Calculated properties

Compound & Case & Method & Remark & Result \\
\hline
bare Ir(111) & (dimethylamino)trimethylsilane adsorbed, 1.02 nm² cell & transition-state theory on optB88-vdW//r²SCAN+rVV10 & not checked against measurements & activation energy for molecular desorption from the Arrhenius equation at 250 °C 1.10 eV; log10 of the first-order rate constant for molecular desorption in s⁻¹ at 150 °C 5.7; log10 of the first-order rate constant for molecular desorption in s⁻¹ at 250 °C 8.2; log10 of the first-order rate constant for molecular desorption in s⁻¹ at 350 °C 9.9; log10 of the first-order rate constant for molecular desorption in s⁻¹ at 450 °C 11.1 \\
bare Co(0001) & HfCl4 adsorbed on a full inhibitor layer of aniline (bound by aniline → C6H6N* + ½ H2; 2.0 per nm²), less one molecule per cell,, 1.47 nm² cell & transition-state theory on optB88-vdW//r²SCAN+rVV10 & not checked against measurements; with estimated vibrations & activation energy for molecular desorption from the Arrhenius equation at 250 °C 2.28 eV; log10 of the first-order rate constant for molecular desorption in s⁻¹ at 150 °C -9.6; log10 of the first-order rate constant for molecular desorption in s⁻¹ at 250 °C -4.4; log10 of the first-order rate constant for molecular desorption in s⁻¹ at 350 °C -0.9 \\